| crystal | method | remark | result |
|---|---|---|---|
| Im-3m Ta(110) on P-3m1 Pd3P2S8(0001) | r2SCAN+rVV10 | this method failed a lab check: work of separation | work of separation 2.90 J m⁻² |
| P-4m2 HgCdTe2(100) [zincblende (110)] on P63/mmc Zr2N2S(0001) | r2SCAN+rVV10 | - | work of separation 0.380 J m⁻²; minimum interfacial distance 2.34 Å; interface dipole 0.177 eV |
| Al3Sb on amorphous Al2O3 | r2SCAN with HSE06 band edges | a learned potential made the glass; doubtful | ΦBp 4.60 eV |
| tetragonal PrSF(001)/cubic InP(100) heterostructure, coincidence cell 2 | r2SCAN+rVV10 with HSE06 band edges | 4f levels left out | VBO (PrSF − InP) -1.62 eV; CBO (PrSF − InP) -0.924 eV |